- undercoordinated Si atom with three O neighbours near the interface in model 2 of SiO₂ on Si(001), 2.6 Å into the amorphous SiO2 from interface 1, total charge +1, reaction: Si-H → bare Si + H on a nearby anion: r2SCAN + transition-state theory with a kT/h prefactor (remark: one path at one site in one model; the products have a lower arrangement; the same calculation in HSE06 missed its lab check) log10 k_−1 (k_−1 in s⁻¹, reverse step, ZPE-corrected) at 125 °C 9.0, log10 k_−1 (k_−1 in s⁻¹, reverse step, ZPE-corrected) at 400 °C 10.8